DFT results

crystal & space group & case & theory & remark & result \\
\hline
Ti2WAl3 & P-3m1 & - & hybrid DFT (HSE06) & - & theoretical bandgap 0.00 eV \\
CaLaPdZn$_{2}$ & Imm2 & - & hybrid DFT (HSE06) & - & D(E) averaged from about 0.2 eV below to about 0.2 eV above E$_{F}$ 0.613 states/eV per atom; G$_{Hill}$ 19.31 GPa; Hill-averaged Young's modulus 51.69 GPa; isotropic Poisson ratio (VRH) 0.339; longitudinal acoustic velocity (polycrystalline average) 3.637 km s⁻¹; v$_{t}$ (polycrystal) 1.797 km s⁻¹ \\
BaCaCu$_{2}$Ga$_{2}$ & P$\bar{3}$m1 & - & PET-OMAD-S (machine-learned potential) & - & lowest ω$_{opt}$(Γ) (< 0 if imaginary) 51.14 cm-1 \\
In3Al2P3Sb2 & R3m & +2.25% shear strain between [11-20] and [0001] & DFT (PBEsol) & - & lowest ω$_{opt}$(Γ) (< 0 if imaginary) 27.86 cm-1 \\
BaAsO$_{3}$ & Fm$\bar{3}$m & - & DFT (PBEsol) & - & cell volume per atom 12.9 Å^3/atom \\
SrSnN & P4/nmm & - & DFT (PBEsol) & - & bulk modulus B 68 GPa \\
CaZn3O4 & R-3m & - & hybrid DFT (HSE06) & - & theoretical bandgap 3.30 eV \\
Cu$_{4}$Sn & I4/m & - & DFT (r2SCAN) & - & unit-cell parameter a 5.934 Å; c-axis length 3.825 Å; calculated density 9.196 g/cm³; nearest-neighbor distance averaged over all atoms 2.553 Å; mean separation ⟨d⟩ between tin and its 12 closest neighbors 2.692 Å \\
Al$_{2}$In$_{2}$NP$_{3}$ & Cm & - & WC & doubtful: it includes the strain energy of another functional's geometry & energy relative to the composition-weighted average of In$_{4}$NP$_{3}$ and Al$_{4}$NP$_{3}$ in their Cm forms 46.68 meV atom⁻¹ \\
Sc$_{3}$TiAu$_{4}$ & P4/mmm & - & SOGGA & - & D(E) averaged from about 0.2 eV below to about 0.2 eV above E$_{F}$ 0.862 states/eV per atom; near-E$_{F}$ spin polarization 10.92 %; maximum site-projected spin moment 0.727 μ_B \\
LaTaC$_{2}$ & R$\bar{3}$m & - & hybrid DFT (HSE06) & - & theoretical bandgap 0.00 eV \\
TiZrAg & I4mm & - & DFT (LDA) & - & D(E) averaged from about 0.2 eV below to about 0.2 eV above E$_{F}$ 0.787 states/eV per atom; mean magnitude of the group velocity on the Fermi surface 3.164 10⁵ m/s \\